We ran MACE-MPA-0 (machine-learned potential) on orthorhombic Ba3GaInSn2 (space group Imm2) and found that its mean atomic volume is 36.8 A^3/atom. We ran PET-OMat-S (machine-learned potential) on inverse Heusler AlCoFe2 and found that its G_Hill is 90.83 GPa, its Young's modulus (Voigt–Reuss–Hill average) is 234.4 GPa, its elastic stiffness constant C11 is 247.5 GPa, its elastic stiffness constant C12 is 155.6 GPa, its elastic stiffness constant C44 is 143.0 GPa and its ν (Hill average) is 0.290. When the (110) tetragonal CdSn3Te4 surface (space group P4/mmm) (film thickness 9.3 Å) is calculated with r²SCAN, the ⟨dNN⟩ is 3.012 Å, the film thickness t from the outermost nuclear positions is 6.327 Å and the shortest interatomic distance is 2.900 Å. We ran r2SCAN+SOC on the (110) tetragonal Mo3NbW surface (space group I4mm) (film thickness 8.9 Å) and found that its work function φ is 4.54 eV. When B2 CuGd is calculated with HSEsol, the calculated Eg is 0.00 eV. When the (11-20) rhombohedral Hg3MgTe5Zn surface (space group R3m) (film thickness 4.5 Å) is calculated with WC (remark: doubtful: it includes the strain energy of another functional's geometry), the γ_surf is 0.24 J/m2. When the (100) orthorhombic Ag3Mg3Zn2 surface (space group Immm) (film thickness 6.7 Å) is calculated with GGA-PBEsol, the work function φ is 3.51 eV. We ran r²SCAN on a zinc-on-tin substitution in tetragonal CoPt9Sn2 (space group P4/mmm) (on 1 of 4 sublattice sites) (remark: not the ground state) and found that its mean density of states in a window of roughly ±0.4 eV centred on EF is 0.650 states/eV per atom, its spin polarisation in the vicinity of the Fermi level is -9.11 %, its net magnetic moment of the simulation cell (spin only) is 7.524 μ_B and its max. atomic spin moment ms is 2.382 μ_B. When hexagonal GaGeRu6 (space group P-6m2) is calculated with rev-vdW-DF2 (remark: doubtful: the average over energy may be far from the value at the Fermi level itself, and can even change the other way), the mean density of states in a window of roughly ±0.4 eV centred on EF is 1.363 states/eV per atom. When the (001) wolframite-type MgMoO4 surface (film thickness 4.9 Å) is calculated with HSE, the E_vac − E_VBM is 8.83 eV. We ran WC on the (11-20) hexagonal Mo2N4TiV surface (space group P-6m2) (film thickness 5.6 Å) and found that its work function φ is 3.53 eV. We ran GGA-PBEsol on orthorhombic BrF2KPb (space group Cmcm) and found that its mean atomic volume is 22.2 A^3/atom. We ran TM on a strontium-on-calcium substitution in tetragonal C2CaCoFe (space group I-4m2) (on 1 of 5 sublattice sites) and found that its mean density of states in a window of roughly ±0.4 eV centred on EF is 0.427 states/eV per atom. We ran vdW-DF2 on a neutral vanadium-on-tungsten antisite (14-fold site) in tetragonal V4W5 (space group I4/mmm) (27-atom host supercell) and found that its mean density of states in a window of roughly ±0.4 eV centred on EF is 0.893 states/eV per atom. We ran HSE on the (11-20) trigonal AlGa3PSb3 surface (space group P3m1) (film thickness 8.4 Å) and found that its E_vac − E_VBM is 5.24 eV. We ran HSEsol on InAsO4 (space group I41/amd) and found that its calculated Eg is 3.69 eV. When an antimony-on-ruthenium substitution in layered perovskite O4RuSr2 (on 1 of 5 sublattice sites) is calculated with GGA-PBEsol, the mean density of states in a window of roughly ±0.4 eV centred on EF is 0.377 states/eV per atom. We ran r²SCAN on monoclinic Cd3MgTe6Zn2 (space group Cm) and found that its hole conductivity effective mass (directional harmonic mean) is 0.302 m_e. We ran r²SCAN on neutral hydrogen at an interstitial site in tetragonal Sc2YZn (space group P4mm) (32-atom host supercell) and found that its mean density of states in a window of roughly ±0.4 eV centred on EF is 1.206 states/eV per atom. We ran HSE on the (11-20) rhombohedral Al2Ga2NP3 surface (space group R3m) (film thickness 3.7 Å) and found that its calculated direct band gap is 3.127 eV. We ran GGA-PBEsol on a lead-on-niobium substitution in monoclinic InNbO4 (space group P2/c) (on 1 of 4 sublattice sites) and found that its net magnetic moment of the simulation cell (spin only) is 1 μ_B and its max. atomic spin moment ms is 0.118 μ_B. We ran LDA on a selenium-on-arsenic substitution in tetragonal ordered ScAs0.5Sb0.5 (space group P4/mmm) (on 1 of 8 sublattice sites) and found that its mean density of states in a window of roughly ±0.4 eV centred on EF is 0.198 states/eV per atom. When the neutral tin vacancy in trigonal La6NiSn2 (space group P31m) (vs. pure elements, 27 atoms/cell) is calculated with PET-OMAD-S (machine-learned potential), the ΔEf is 2.25 eV. When tetragonal MgMoPt6 (space group P4/mmm) is calculated with HSE, the mean density of states in a window of roughly ±0.4 eV centred on EF is 0.482 states/eV per atom.